Computed values

According to DFT (r2SCAN), orthorhombic Pt14PdSb (Cmmm) has a resistivity × MFP, worst axis of 7.66 ×10⁻¹⁶ Ω m².
According to hybrid DFT (HSE06), monoclinic MoVTe4 (Cm) has a highest V on-site moment magnitude within atom-centered spheres of 1.35 μB, a highest Mo on-site moment magnitude within atom-centered spheres of 0.57 μB and a highest Te on-site moment magnitude within atom-centered spheres of 0.10 μB.